DFT results

We ran PBE on GeSi11 (P3m1) and found that its effective mass of electrons is 0.28 m_0.

We ran PBEsol on Mg2PBr (P-6m2) and found that its effective mass of electrons is 0.23 m_0.

When BaZrO2Cl2 (P4mm) (at 8 GPa) is calculated with PBE, the effective mass of electrons is 0.72 m_0.

When GaAlO3 (Cm) is calculated with PBE+D3(BJ), the effective mass of electrons is 0.31 m_0.